Calculated properties

Crystal	Space group	Method	Absorption of a small sphere in water (400 to 700 nm) [μm²/μm³]	Absorption of a small sphere in water (700 to 1350 nm) [μm²/μm³]
Ti₂CoGa₃	#194	r2SCAN	13	4.7
LaPdAl3	I4mm	r2SCAN	17	5.4